Computed values

compound, system, functional, remark, result
the gas-phase silylation Ir(CH2CHCH2)(CO)3 + SiH4 → Ir(SiH3)(CO)3 + CH3CHCH2, -, ωB97X-D3(BJ), -, "singlet TS entropy with respect to the isolated reactants (step 2 of 2, 298 K, 1 bar) -135.4 J/(mol K); ZPE correction to the TS enthalpy relative to the isolated reactants (singlet surface, step 2 of 2) 3.2 kJ/mol"
the reaction SiI3N(C(CH3)(NCH(CH3)2))(CH(CH3)2)* → SiI2N(C(CH3)(NCH(CH3)2))(CH(CH3)2)* + I* on Si-terminated CoSi2(111), -, harmonic transition-state theory on optB88-vdW//rev-vdW-DF2, "the same calculation in rev-vdW-DF2 missed its lab check on barriers; a lower, chelated state may have been missed", log10(k_f/s⁻¹) at 200 °C 9.3; log10(k_f/s⁻¹) at 300 °C 10.0; log10(k_f/s⁻¹) at 400 °C 10.4
alpha-aluminium fluoride, Ni in an interstitial position (Niᵢ), HSE06 hybrid DFT, a lower state may be missing; less sure for a partly filled d or f shell; the host's gap may be too narrow; this method missed its lab check, ε(2+/+) − E_v 4.91 eV; E_c − ε(2+/+) 5.63 eV; ε(+/-) − E_v 8.95 eV; E_c − ε(+/-) 1.58 eV; ε(-/2-) − E_v 9.68 eV; E_c − ε(-/2-) 0.85 eV
amorphous InGaZnO4 (cooled at 3 K/ps), "O atom (bonded to 2 In and 2 Ga; 2.78 Å from the defect) at an O vacancy holding one H (charge -1; as H on metal; the missing O was bonded to 3 Ga; nearest metals Ga at 1.9 Å, Ga at 2.4 Å, Ga at 2.5 Å, Ga at 2.7 Å and Zn at 3.4 Å)", r2SCAN meta-GGA, "not checked against measurements; a learned potential made the glass; it may ionize in a larger cell; metals trap two of the electrons, and in HSE06 such forms are almost never as stable as charge +1; without the cell's charged background, about 0.2 eV higher per unit of positive charge; with the core hole its sign may differ", "O 1s XPS binding energy shift (initial-state approximation) referenced to the mean of all O sites in the defect-free film 0.70 eV; O 1s binding energy shift without final-state effects, relative to the same atom in the absence of the defect -0.02 eV"